Computed values

formula & space group & theory & remark & net magnetic moment [μB/atom] \\
\hline
SrSnSe2 & C2/m & r²SCAN+rVV10 & - & 0.00 \\
triclinic In₁₄CrGe₆S₂₈ & P-1 & r²SCANh & the magnetic order is undecided & 0.08 \\
trigonal SrLuMgGa₂S₆F & P312 & r²SCAN+rVV10 & - & 0.00 \\
triclinic MnAl (manganese aluminum) & P-1 & r2SCAN & - & 0.00 \\